DFT results

compound & system & theory & remark & result \\
\hline
CHCHCHCHCO/Co(0001) adsorption system & - & rev-vdW-DF2 & this method missed its lab check & formation energy taking CH$_{4}$(g), H$_{2}$O(g) and H$_{2}$(g) as reference states 5.16 eV \\
Ni(Me-amd) adsorbed on Al/Ni-terminated NiAl(110) precovered with 4.3 CN per nm² & 0.94 nm² cell, Me-amd: N,N'-dimethylacetamidinate & optB88-vdW//rev-vdW-DF2 & the same calculation in rev-vdW-DF2 missed its lab check on clean surfaces; the surface itself rearranges; the search may have missed a lower arrangement of the layer & formation energy w.r.t. Ni(s) + CH$_{4}$(g) + NH$_{3}$(g) + H$_{2}$(g) 2.95 eV; adsorption energy relative to that on the clean surface (positive = destabilized) -0.72 eV \\
MoH on tetragonal MoSi$_{2}$(112) with Si termination & - & r²SCAN+rVV10//rev-vdW-DF2 & the same calculation in rev-vdW-DF2 missed its lab check & energy of formation from Mo(s) and H$_{2}$(g) 0.08 eV \\
Rh(CH2CHCH)(CO)2 adsorbed on Rh(111) precovered with 9.9 O per nm² & 1.01 nm² cell & RPBE//rev-vdW-DF2 & the same calculation in rev-vdW-DF2 missed its lab check on clean surfaces; the layer rearranges into a higher form than its reference, and a lower one may exist; the search may have missed a lower arrangement of the layer & formation energy w.r.t. Rh(s) + CH$_{4}$(g) + H$_{2}$O(g) + H$_{2}$(g) 9.39 eV \\
O at an interstitial site in low-density amorphous InGaZnO$_{4}$, ρ = 5.53 g cm⁻³ & where the defect of charge 0 is a peroxide species, first O coordinated to Zn at 2.09 Å and In at 2.12 Å, second to Zn at 2.14 Å and In at 2.15 Å, E$_{F}$ at the bottom of the conduction band, with respect to 1/2 O$_{2}$ & r²SCAN & a learned potential made the glass; not checked against measurements, and a related check on crystals missed; one site in one model & charged-state formation energy (q = 0) 0.78 eV; charged-state formation energy (q = -2) -1.73 eV \\
CCHCH2CCCH2CH2CO adsorbed on Ir(211) & - & rev-vdW-DF2 & this method missed its lab check & formation energy taking CH$_{4}$(g), H$_{2}$O(g) and H$_{2}$(g) as reference states 6.42 eV \\
AlH$_{3}$Br/Mo(110) adsorption system & - & r²SCAN+rVV10//rev-vdW-DF2 & the same calculation in rev-vdW-DF2 missed its lab check; a bond is so stretched that an adsorbate may be little more than its pieces; some starts fell apart, so it may be short-lived & reaction energy of formation from solid aluminum, gaseous HBr and gaseous H$_{2}$ -4.26 eV \\
CH$_{3}$O* on Si-terminated NiSi$_{2}$(111) & - & optB88-vdW//rev-vdW-DF2 & the same calculation in rev-vdW-DF2 missed its lab check & formation energy taking CH$_{4}$(g), H$_{2}$O(g) and H$_{2}$(g) as reference states -0.26 eV \\